{"formula": "S4 Sn1 Sr2", "sg": "Ama2", "xc": "r2SCAN, without spin-orbit coupling, over all directions", "average electron effective mass [m₀]": 0.56}
{"formula": "Bi7 O24 Pr1 Ti6", "sg": "P1", "xc": "HSE06 with spin-orbit coupling where it matters, over all directions", "remark": "without spin-orbit coupling", "average electron effective mass [m₀]": 1.30}